Calculated properties

monoclinic Sr6TiIr2O12 (space group C2/m, #12) / r2SCAN meta-GGA / Ir-projected spin moment magnitude from a calculation with spin-orbit coupling 0.28 μ_B
tetragonal Cs2IrCl5F (space group I4mm, #107) / r2SCAN+rVV10 / Ir-projected spin moment magnitude from a calculation with spin-orbit coupling 0.24 μ_B / net μ_spin (SOC) 0.53 μB per formula unit
TlFe2AuCl8 (space group P-1) / r2SCAN+U+rVV10 / Fe-projected spin moment magnitude from a calculation with spin-orbit coupling 3.86 μ_B / Cl-projected spin moment magnitude from a calculation with spin-orbit coupling 0.14 μ_B
tetragonal UFe5Si3 (space group P4/mmm, #123) / r2SCAN meta-GGA / U-projected spin moment magnitude from a calculation with spin-orbit coupling 2.13 μ_B / net μ_spin (SOC) 8.31 μB per formula unit
rhombohedral K2Ir(IO3)6 (space group R-3, #148) / r2SCAN meta-GGA / Ir-projected spin moment magnitude from a calculation with spin-orbit coupling 0.18 μ_B
cubic Ba2TiIrO6 (space group Fm-3m, #225) / r2SCAN meta-GGA / Ir-projected spin moment magnitude from a calculation with spin-orbit coupling 0.22 μ_B / net μ_spin (SOC) 0.48 μB per formula unit
orthorhombic Ba4TiIrO8 (space group Cmmm, #65) / r2SCAN meta-GGA / Ir-projected spin moment magnitude from a calculation with spin-orbit coupling 0.06 μ_B
rhombohedral Rb2PaIr3O12 (space group R-3m, #166) / r2SCAN meta-GGA / Ir-projected spin moment magnitude from a calculation with spin-orbit coupling 0.62 μ_B
monoclinic Rb2IrO2F4 (space group C2/m, #12) / r2SCAN meta-GGA / Ir-projected spin moment magnitude from a calculation with spin-orbit coupling 0.16 μ_B / O-projected spin moment magnitude from a calculation with spin-orbit coupling 0.13 μ_B
monoclinic AgIrF5 (space group C2/c, #15) / r2SCAN meta-GGA / Ir-projected spin moment magnitude from a calculation with spin-orbit coupling 0.32 μ_B / net μ_spin (SOC) 0.21 μB per formula unit
orthorhombic BaIrOsO6 (space group Imma, #74) / r2SCAN meta-GGA / Ir-projected spin moment magnitude from a calculation with spin-orbit coupling 0.13 μ_B
monoclinic NiAuI4 (space group C2/m, #12) / r2SCAN+U+rVV10 / Ni-projected spin moment magnitude from a calculation with spin-orbit coupling 1.52 μ_B / Au-projected spin moment magnitude from a calculation with spin-orbit coupling 0.24 μ_B